PBE0-D3(BJ)//ωB97X-D3(BJ) gives the gas-phase oxidative addition RhH(CO)3 + CH3OH → RhH2(CH3O)(CO)3 (remark: the same calculation in ωB97M-V missed its lab check on activation energies) a H(TS) − H(separated reactants) at 298 K on the singlet (S = 0) surface of 153.5 kJ mol⁻¹.
DD-r2SCAN gives the (F_{O} + Ga_{Zr}) complex in monoclinic zirconia (energetically preferred configuration in each charge state) (remark: not checked against measurements) a min eig(P_ij), elastic dipole tensor, q = -2, E_F − E_VBM = 0 (positive for expansion) of 10.7 eV, an intermediate principal value of the elastic dipole tensor (positive = expansive) for charge state -2, Fermi level at the VBM of 14.7 eV and a largest principal value of the elastic dipole tensor in charge state -2 with the Fermi level at the VBM (positive for lattice expansion) of 23.2 eV.
RPBE on r2SCAN geometries gives vacancy-assisted Bi migration in cubic NiAl (nickel monoaluminide) [#221] (on the Al sublattice, in a pair with one Al vacancy) (remark: not checked against measurements; in the lowest pair an atom of Ni has filled the Al vacancy and left its own site empty) a solute–vacancy binding enthalpy at 0 K (positive when the pair is bound) of 0.91 eV.
r2SCAN+rVV10//rev-vdW-DF2 predicts that the reaction CCCH(O)O* → CCCHO* + O* on Ir(100) (remark: the same calculation in rev-vdW-DF2 missed its lab check) has a barrier height from the adsorbed reactant to the transition state of 0.30 eV.
optB88-vdW//rev-vdW-DF2 predicts that CCCHCCF2 adsorbed on Al/Cu-terminated θ-CuAl2(101) (remark: the same calculation in rev-vdW-DF2 missed its lab check) has a formation energy relative to CH4(g), HF(g) and H2(g) of 8.34 eV.
harmonic transition-state theory on rev-vdW-DF2 gives SiH3N(CH3)2* → SiH2N(CH3)2* + H* on Si-terminated C54-TiSi2(111) with preadsorbed CH3 at 8.8 nm⁻² (periodic surface cell of 1.36 square nanometres) (remark: this method missed its lab check on clean surfaces' barriers; the barrier may be far too high, as the path may not begin at the reactant's lowest pose; the surface itself rearranges; the layer rearranges into a higher form than its reference, and a lower one may exist; may include a further rebuilding of the surface; may be too fast, as any rise to the separated fragments isn't counted) a log10 of the probability of reaction per impinging gas molecule at 300 °C, provided the layer does not block it of -11.8.
r2SCAN ΔSCF on r2SCAN+rVV10 geometries gives a Ti atom (bonded to 4 O, and to O of the surface) of intact adsorbed Ti(OiPr)4 on a-Al2O3 (7.2 OH/nm²) (areal coverage of 0.45 per square nanometer) (remark: not checked against measurements; one small patch, and a learned potential made the glass; the surface is metastable, as it has a lower form; a bond of the surface opens; less sure for a transition metal in a compound) an initial-state part of the Ti 2p3/2 shift (relative to Ti bonded to 4 O in gaseous Ti(OiPr)4) of 1.82 eV.
r2SCAN molecular dynamics gives the recoil ejection of N from the surface of (110)-oriented copper with 1.4 × 10¹⁴ nitrogen atoms/cm² added to its bare surface (outermost N atom with 5 N-Cu bonds to the surface, 4.789 eV recoil along the outward surface normal, 0.72 nm² cell, 0 K, single trajectory) a mag. moment on the N (atomic spheres, 6.83 fs) of 0.00 μ_B, a mag. moment on the N (atomic spheres, 14.98 fs) of 0.83 μ_B, a mag. moment on the N (atomic spheres, 26.64 fs) of 1.48 μ_B, a mag. moment on the N (atomic spheres, 40.11 fs) of 1.72 μ_B and a mag. moment on the N (atomic spheres, 62.56 fs) of 1.84 μ_B.
HSE06 on r2SCAN geometries predicts that a Zn atom (bonded to 4 O at 1.98 to 2.00 Å) in amorphous ternary oxide containing indium and zinc in a mole ratio of 1 to 5 (sample 3, generated by quenching, no defect introduced) (remark: such values missed their lab check; a learned potential made the glass; the sign means little, as η is near 1) has a ⁶⁷Zn C_Q of 6.6 MHz.
RPBE at r2SCAN's lattice gives the (Al_{C} + O_{C}) complex in diamond (carbon) (charge state -1, Cs symmetry) an average O–C bond length over 2 bonds to the defect O of 1.404 angstrom.
HSE06 predicts that an Al atom (bonded to 5 O at 1.80 to 1.90 Å; 3.4 Å from the defect's centre; 4.0 Å into the amorphous Al2O3 from the interface) at an O vacancy (charge 0; 1.9 Å into the amorphous Al2O3 from the interface) in a stack of a-Al2O3/(-201) β-Ga2O3 heterostructure (remark: one small model of the interface; the glass has partly ordered) has a q_Al (IAO, ground state) of 1.31 e.
r2SCAN+rVV10 gives the ligand transfer F* + TiBr4 → Br* + TiFBr3, which hands Br to a top Ga atom (originally bonded to 3 F and 2 O) on β-Ga2O3(010) slab with a fluorinated surface holding 11.6 F per nm² (in-plane supercell area: 1.37 nm2) (remark: not checked against measurements; the surface is metastable, as it has a lower form) a binding energy of the reactant on the surface before reaction (negative if bound) of -1.57 eV, a net reaction energy including product desorption, relative to the separated reactants of -0.77 eV, an energy of reaction from the isolated reactants to the adsorbed products, without desorption of -1.40 eV and a product desorption energy of 0.63 eV.
RPBE//rev-vdW-DF2 gives the fragmentation SiH3SiH2(a) → SiH3(a) + SiH2(a) on (210)-oriented HfSi with silicon termination (axis convention b < c < a) (remark: not checked against measurements; an adsorbate has partly split) a reaction energy with each species adsorbed separately of 0.24 eV.
PBEsol on r2SCAN+rVV10 geometries predicts that a free-standing (110)-cut membrane of rutile-structured TiO2 (P42/mnm) comprising 6 cationic layers (2×1, no adsorbates, 1 Ba_Ti + 1 V_O / 38 Å², dopants in the outermost cation layer) (remark: the same calculation in r2SCAN+rVV10 missed its lab check) has a ΔE(Ba, middle → segregated site), negative if favorable of -1.412 eV per Ba.
binary-encounter-Bethe (BEB) theory on G0W0 levels//ωB97X-D3(BJ) predicts that gaseous NiO(OH) (name: hydroxooxonickel) (remark: not checked against measurements) has a σ_max (total electron-impact ionization) of 7.12 Å² and a peak position of the electron-impact ionization cross section of 110 eV.
HISS predicts that a Ru_{Zn} center in ZnO (zinc oxide) (total spin moment of 4 μB in the +2 charge state and 5 μB in the +1 charge state, with a metastable structure in the +2 charge state) (remark: a lower electronic state was found; such values missed their lab check) has a reorganization energy in charge state +2, from the optimized geometry of charge state +1 of 1.81 eV and a reorganization energy in charge state +1, from the optimized geometry of charge state +2 of 2.24 eV.
HSE06-D3(BJ)//r2SCAN+rVV10 gives a neutral S atom on N's site in clean GaN(000-1)-2×2 with Ga adatoms (1.05 nm² cell) (remark: r2SCAN+rVV10 missed its lab check; the polar slab has an unscreened field; the reference has a trapped carrier, so it depends on that one's depth) an E_seg from atomic layer 5 to a surface-layer site carrying an adatom (negative if favourable) of -1.57 eV, a ΔE(5 → 1, threefold site) for segregation between atomic layers (negative if favourable) of -1.52 eV and a segregation energy from the fifth to the third atomic layer (negative if favorable) of -1.03 eV.
harmonic transition-state theory on RPBE//rev-vdW-DF2 gives the reaction CHOH* → HCO* + H* on Al-terminated D023-ZrAl3(110) a log₁₀ of the forward rate constant k_f (s⁻¹) at 200 °C of 3.5, a log₁₀ of the forward rate constant k_f (s⁻¹) at 300 °C of 4.9, a log₁₀ of the forward rate constant k_f (s⁻¹) at 400 °C of 6.0 and a log₁₀(k_−1/s⁻¹), reverse step, per site with θ = 1 for each reacting adsorbate, T = 300 °C of 1.3.
HISS predicts that a near-interface hydrogen interstitial in a-SiO2/ML-MoS2 (0.4 Å into monolayer MoS2 from interface 1, bonded to 1 O in charge state +1 and to 1 H in charge state -1) (remark: one site in one model; shallow levels aren't counted; includes a wider rearrangement of the stack; the defect moves or rebonds away from this site; its depth differs with its charge) has a most stable charge state for E_F at the valence band maximum of monolayer MoS2 of 1 e and a thermodynamically stable charge state q at E_F = E_c of monolayer MoS2 of -1 e.
HSE06 on r2SCAN geometries predicts that an O atom (bonded to 2 In and 1 Ga; 3.73 Å from the defect) at an O vacancy (charge +2; the missing O was bonded to 1 Ga and 2 Zn; nearest metals Zn at 2.2 Å, Ga at 2.7 Å, Zn at 2.8 Å, Zn at 3.0 Å and Ga at 3.5 Å) in amorphous InGaZnO4 quenched at 3 K/ps (remark: such values missed their lab check; a learned potential made the glass; includes a lasting rearrangement of the glass) has a C_Q (e²qQ/h) of ¹⁷O of 4.81 MHz.
r²SCAN gives an added iridium atom in densified amorphous SiO2 (for q = +1, averaged over cells with only the lowest-energy site of each counted) (remark: this method missed its lab check; the glass is a bond-switching model) a first-neighbour distance of the Ir atom of 1.85 angstrom.
ωB97X-D3(BJ) predicts that gaseous SbCl2(NEtMe) (name: dichloro(ethylmethylamido)antimony) has a length of the shortest bond between central Sb and ligand Cl of 2.334 angstrom, a largest Sb–Cl separation between centre and ligand of 2.357 angstrom, an internuclear separation R(Sb–N) of 1.975 angstrom, a chlorine–antimony–chlorine angle of 94 deg, a narrowest Cl–Sb–N angle of 96 deg and a largest Cl–Sb–N bond angle of 99 deg.
r²SCAN predicts that a Zn atom (bonded to 4 O and 1 H; to 4 O without the defect; 1.93 Å from the defect) at interstitial H (charge -1; as H on metal; nearest metals Zn at 1.9 Å, In at 1.9 Å, Zn at 1.9 Å, Zn at 3.2 Å and Zn at 3.2 Å) in amorphous ternary oxide containing indium and zinc in a mole ratio of 1 to 2 (remark: not checked against measurements; a learned potential made the glass; usually not the lowest form at this charge; includes a lasting rearrangement of the glass; without the cell's charged background, about 0.2 eV higher per unit of positive charge; with the core hole its sign may differ) has an initial-state contribution to the Zn 1s binding energy shift from the average over Zn atoms in the defect-free film of 0.17 eV and a defect-induced initial-state shift in the Zn 1s binding energy of the same atom of -0.13 eV.
rev-vdW-DF2 gives solid Al2(C11H21N3Si2)2(Me)2 (C11H21N3Si2 has SMILES C[Si](C)(C)N=c1cccc([N-][Si](C)(C)C)[n-]1) (4 formula units per primitive cell of the P21/c molecular crystal) a mean Al-N bond length of 1.915 angstrom, a mean Al-C bond length of 1.962 angstrom, a min. intermol. C-H dist. of 2.78 angstrom, a smallest intermolecular H–H separation of 2.21 angstrom, a smallest intermolecular C–C separation of 3.36 angstrom and a min. intermol. Al-C dist. of 4.23 angstrom.
r2SCAN+rVV10 gives a single silicon atom on the (100) face of rhodium (remark: the program warned about an electronic state) a distance to the closest Rh atom at the energetically most favorable site of 2.31 angstrom, a vertical distance above the outermost atom of the clean surface, at the minimum-energy site of 1.29 angstrom, an atoms-in-molecules (AIM) charge at the lowest-energy site of 0.92 e and an unsigned Hirshfeld spin moment of the adatom in its ground-state adsorption site of 0.00 μ_B.
RPBE on r2SCAN geometries predicts that an In_{i} center in tetragonal Ti2CN [#141] (atomically ordered alloy) (remark: not checked against measurements; it pushes an atom of N off its site) has an In defect formation energy (reference: elemental bulk In) of 12.06 eV.
PBEsol on r2SCAN geometries gives dissolved Zn in Ni2Si [Pnma] (rich limits set by the pure elements or spontaneous vacancies, ignoring other compounds) (remark: the same calculation in r2SCAN missed its lab check) a Q (V_Ni mechanism, equilibrium, Ni-rich, from the most stable site) of 4.51 eV and an activation energy for Ni-vacancy-mediated diffusion at equilibrium under Si-rich conditions, referenced to the most stable site of 1.45 eV.
r²SCAN predicts that the O atom (of those within 4 Å) whose 1s level changes most at an O vacancy (charge 0) in amorphous In-Zn oxide (In:Zn = 1:1) (remark: such values missed their lab check; a learned potential made the glass; some sites may ionize in a larger cell; some sites aren't minima in HSE06; some sites include a lasting rearrangement of the glass) has an unsigned ¹⁷O QCC (C_Q), avg. of the 7 O(1 In, 3 Zn) sites of 2.08 MHz.
rev-vdW-DF2//r2SCAN+rVV10 predicts that the etch step SF4(g) → F (on 1 Cu) + SF3 (on 1 O), with the surface's Cu-Cu, Cu-Cu, Cu-Cu, Cu-Cu and Cu-Cu formed, and Cu-Cu, Cu-Cu, Cu-Cu, Cu-Cu and Cu-Cu parted (SF4 breaking its S-F bond) on pristine Cu2O(111) (lateral cell size: 1.24 nm²) (remark: not checked against measurements; the reference surface relaxed to a lower form; the surface is metastable, as it has a lower form) has an initial-state adsorption energy E_ad (negative for binding) of -0.75 eV and a reaction energy ΔE_r (product relative to isolated reactants) of -0.85 eV.
r2SCAN on HSE06 geometries predicts that N on O's site next to interstitial H in HfO2 [Pca21] (charge -1, spin 1/2, on the O site with 3 Hf at a mean 2.10 Å, about C1 symmetry, nucleus: N with 1 H at 1.02 Å and 3 Hf at 2.09 to 2.24 Å, part of the defect, 3.46 Å from the atom with the most spin) (remark: this charge is never the stable one; the electron may be partly the host's own) has a ¹⁴N nuclear quadrupole coupling constant of 2.59 MHz and a spin density integrated over the atom's Voronoi cell of 0.001 electrons.
PBEsol on HSE06 geometries gives the (Au_{Si} + Mn_{i}) complex in Si (silicon) (charge 0, spin 2, about Cs symmetry, nucleus: Si with 3 Si at 2.33 to 2.38 Å, 1 Au at 2.47 Å and 1 Mn at 2.73 Å, 2.73 Å from the atom with the most spin, mean of 2 alike) (remark: sensitive to the k-mesh; the isotropic part lacks core polarization) a Si-29 contact hyperfine constant of 9.87 MHz and an A_dip(²⁹Si) (A∥ = A_iso + 2A_dip) of 2.67 MHz.
DD-r2SCAN predicts that copper substituting for boron in cubic boron arsenide (overall spin moment 2 μB when the defect charge is 0, 1 μB when it is -1) (remark: the spin is unsure; such values missed their lab check) has a full width at half maximum of the emission band at 0 K for electron capture at charge 0 of 0.11 eV and an emission FWHM at 0 K for hole capture in charge state -1 of 0.10 eV.